Simulation summary

| Formula | Symmetry | Theory | Median energy of optical excitations [eV] |
|---|---|---|---|
| Cl$_{2}$CsF$_{2}$In | P4/mmm, no. 123 | HSE06+BSE | 9.156 |